Calculated properties

Ziman's formula (on r²SCAN's electron-phonon coupling, with PBEsol's spin-orbit correction) predicts that Ga₄GeHfTaZn (Pmm2) (spin-orbit: if heavy) has a d ln ρ_e-ph/dT at T = 300 K (r2SCAN, SOC-corrected where applicable) of 0.362 % per K.